First-principles data

LiTl (Fd-3m, #227) by GGA-PBEsol → calculated energy band gap 0.00 eV
YNb3C3 (P-6m2, #187), +3% (0001) biaxial strain by GGA-PBE → out-of-plane strain normal to (0001) -4.883 %
BaFe2Se3 (Cmcm) by AM05 → electronic density of states near the Fermi level (within about 0.4 eV) 0.684 states/eV per atom
3C-SiC (F-43m), +1% biaxial strain in the (001) plane by GGA-PBE → calculated energy band gap 1.21 eV [expt.: unstrained SiC (cubic, F-43m): band gap 2.39 eV (300 K)]
CaPbTe2 (P4/mmm, #123) by PET-OMAD-S (machine-learned potential) → lowest zone-center optical phonon frequency (negative if imaginary) 28.08 cm^-1
wurtzite lithium fluoride by GW (G0W0@PBEsol) → calculated smallest direct gap 12.04 eV [expt.: LiF (Fm-3m): band gap 13.6 eV (direct)]
In3GaN4 (Pm), +1.5% biaxial strain in the (001) plane by GGA-PBE → longest N–neighbour distance in the first coordination sphere 2.236 angstrom, out-of-plane strain normal to (001) -1.173 %
Li2ScTa (Pmm2, #25) by RPBE → electronic density of states near the Fermi level (within about 0.2 eV) 0.765 states/eV per atom, mean carrier speed at the Fermi energy 3.185 10⁵ m/s
ordered Sn0.5Si4.5C (Cm, #8), -1% [010] uniaxial strain by GGA-PBEsol → V/N 17.1 A^3/atom
ZrSi5C6 (P3m1, #156) by PET-OMat-S (machine-learned potential) → E_f -0.12 eV/atom
tetragonal perovskite BTO by GGA-PBEsol → density 6.099 g cm⁻³, average nearest-neighbor distance ⟨d_NN⟩ 2.083 angstrom, cell parameter a 3.957 angstrom, unit cell dimension c 4.054 angstrom, average distance from the Ba site to its 8 nearest neighbors 2.790 angstrom [expt.: density 5.9988 g/cm³ (tetragonal, single crystal, 298 K), a = 3.99, c = 4.03 Å (tetragonal perovskite, 298 K, diffraction)]
CsCl-type ScRu by WC (remark: without LO-TO splitting) → highest phonon wavenumber at q = 0 (without LO–TO splitting) 217 cm^-1